Computed values

HSE06-D3(BJ)//r2SCAN+rVV10 with a ωB97M-V cluster correction gives the reaction O-SiH2(NMe2)* + H2O → O-SiH2(OH)* + HNMe2 (co-reactant's ligand exchange; following O-H* + SiH2(NMe2)2 → O-SiH2(NMe2)* + HNMe2; the grafted Si is bonded to one O of the surface) on (101) face of α-cristobalite (SiO2) bearing 4.9 single silanols (≡Si–OH) per square nanometre (computational cell spanning 1.63 nm^2) (remark: not checked against measurements) a reactant adsorption energy (negative if bound) of -0.69 eV, a reaction energy from separated reactants to separated products of -0.07 eV, an energy of the adsorbed products relative to the separated reactants, prior to desorption of -0.77 eV and an energy of desorption of the volatile reaction product of 0.70 eV.

ωB97X-D3(BJ) predicts that the ligand redistribution WCl5(g) + Ga(CH3)3(g) → W(CH3)Cl4(g) + Ga(CH3)2Cl(g) has an entropy of reaction at 298 K and 1 bar of 8.5 J/(mol K) and a ZPE correction to ΔH_rxn of 2.7 kJ/mol.

RPBE//r2SCAN+rVV10 gives the reaction HBr(g) → HBr(surface, split or whole) on initially bare rutile TiO2(110), after adsorbing 7.8 HBr per nm² (1.15 nm² cell) (remark: not checked against measurements; a rebuilt layer, which a real surface needn't reach; sensitive to the slab's thickness) a mean reaction energy between zero coverage and this coverage of -0.07 eV and a ΔEr averaged over the coverage interval starting at 5.2 nm⁻² and ending at this coverage of 0.15 eV.

DFT (r2SCAN) gives a free-standing 1.13 nm thick (101) film of Al3Ti (I4/mmm) (D022 structure, 13 atomic layers, both faces Al-terminated and cut 0.87 Å above the next Al layer) (remark: not checked against measurements) a formation energy per atom relative to the bulk compound at 0 K (chemical potential of excess atoms taken from aluminum metal) of 0.284 eV/atom and an excess energy normalised by nominal surface area (T = 0 K, extra atoms referred to aluminum metal) of 1.65 J m⁻².

r2SCAN molecular dynamics gives one impact of a neutral 15 eV Ar atom on initially clean buckled-dimer Si(100)-p(2×2) with 13.5 F atoms added per nm² (incident along the normal, aimed at a point 0.1 Å from the highest atom, which is F, on a line that passes 0.10 Å from F 1.0 Å above the top and 1.01 Å from Si 0.2 Å below the top, slab at 0 K) (remark: the total energy wasn't well conserved; one trajectory, not a mean) a maximum recoil energy of any Si target atom of 1.52 eV and a maximum recoil energy of any F target atom of 9.78 eV.

PBEsol on rescaled r2SCAN geometries gives OsSi (Pm-3m) (remark: not checked against measurements) a ballistic conductance per cross-sectional area of the bulk crystal for [100] transport at 300 K of 0.445 ×10¹⁵ S/m².

DD-r2SCAN + one-dimensional multiphonon theory with HSE06 coupling gives N incorporated on the As sublattice next to an interstitial H atom in zinc-blende GaAs (F-43m) (total magnetic moment 1 μB for q = 0 and 0 μB for q = -1, metastable configuration at q = -1) (remark: one charge would lose its carrier to a band; such values missed their lab check badly, and real capture can be far faster) a direct MPE electron capture cross section at 300 K (initial charge 0) of 1.8e-15 cm².

r2SCAN ΔSCF gives an In atom (with a share of the trapped electrons; neighbours O at 2.02, 2.16 and 2.29 Å; nearest metal In at 2.89 Å; 2.79 Å from the defect) at interstitial H (charge -1; as a hydroxyl; nearest metals Zn at 2.6 Å, In at 2.6 Å, In at 2.7 Å, In at 2.8 Å and In at 2.8 Å) in amorphous In-Zn oxide (In:Zn = 5:1) (remark: not checked against measurements; a learned potential made the glass; it may ionize in a larger cell; metals trap two of the electrons, and in HSE06 such forms are almost never as stable as charge +1; includes a lasting rearrangement of the glass; without the cell's charged background, about 0.2 eV higher per unit of positive charge) an In 3d XPS binding energy shift vs. the mean over In atoms in the defect-free film of -0.26 eV.

DFT (r2SCAN) predicts that Fe incorporated on the Ir sublattice in IrSi (Pnma) has a Bader charge on Fe of 0.35 e, a local magnetic moment on Fe of 2.47 Bohr magnetons, a relaxation volume of -1.4 Å³, a d_min(Fe-Si) of 2.41 Å and a d_min(Fe-Ir) of 2.69 Å.

PBEsol on HSE06 geometries predicts that N incorporated on the C sublattice next to a Si antisite on the C site in 4H-SiC (4H polytype, charge 0, spin 1/2, on the hexagonal site of C and the quasi-cubic site of C, about Cs symmetry, nucleus: Si with 4 C at 1.88 Å, 4.92 Å from the atom with the most spin) (remark: this charge is never the stable one) has a net unpaired spin inside the atomic Voronoi polyhedron of 0.006 electrons.

DFT (r2SCAN) predicts that Ti on Zn's site in zinc-blende ZnS (F-43m) (in its lowest form at each charge) (remark: not checked against measurements) has a defect relaxation volume in charge state +2 at EF = E_VBM of 13.5 Å³, a relaxation volume in charge state +2 with the Fermi level at the conduction band minimum of 32.2 Å³, a dΔE_f/dε for (001) in-plane biaxial strain (positive in tension), q = +2, εF = 0 at the VBM of -53 meV/% and a strain coefficient of the formation energy for uniaxial stress along [110], tension positive, charge state q = +2, EF = VBM of -27 meV/%.

hybrid DFT (HSE06) predicts that Y incorporated on the Zr sublattice next to Y incorporated on the Zr sublattice in monoclinic ZrO2 (P21/c) (charge -1, spin 1/2, about C1 symmetry, nucleus: O with 2 Zr at 2.00 to 2.14 Å and 1 Y at 2.18 Å, 2.87 Å from the atom with the most spin) (remark: this charge is never the stable one) has a l = 1 component of the spin population in the atom's PAW sphere of 0.030 electrons.

DFT-PBEsol gives diffusion of the pair of substitutional S and a vacancy on Si sites along the coincidence interface of C54 TiSi2(001) with Si-terminated 3C-SiC(111) (surface cells 3:7, twist θ = 10.7°, ε(SiC) = 1.6% and 1%, a < b < c) (remark: the same calculation in r2SCAN missed its lab check; an idealized interface) a defect segregation energy with respect to bulk TiSi2 (negative = bound) of -2.35 eV.

RPBE gives diffusion of Th within the plane of the Σ3 (112)/[1-10] symmetric tilt GB of FCC Ir (remark: the same calculation in r2SCAN missed its lab check) an E(substitutional Th) − E(most stable Th state there) of 0.21 eV and an energy of the Th–vacancy complex on Ir sites above the most stable Th configuration there of 0.00 eV.

RPBE ΔSCF on r2SCAN+rVV10 geometries gives an O atom (in CO; bonded to C; one of 2 alike) of the adsorbed product of the step Co(C5H5)(CO)* → Co(C5H5)* + CO* (earlier: CoCp(CO)2 dissociates at its bond to CO) on adsorbate-free Co(0001) (surface coverage 1.19 nm⁻²) (remark: not checked against measurements; the product may have lower forms) a ΔEB(O 1s) + Φ(adsorbate-free surface), relative to gaseous (C5H5)Co(CO)2, O bonded to C of -2.12 eV.

PBEsol ΔSCF on r2SCAN+rVV10 geometries predicts that a Ge atom (in GeH3; bonded to 3 H, and to N of the surface) of reacted GeH4 (split into GeH3 (on N) and H (on Ga)) on clean GaN(10-10) slab (surface coverage 1.01 nm⁻²) (remark: not checked against measurements; a 3p hole stands in for the 3d one; other products may be lower) has a Ge 3d5/2 binding energy shift relative to Ge bonded to 4 H in gas-phase GeH4 of -0.87 eV.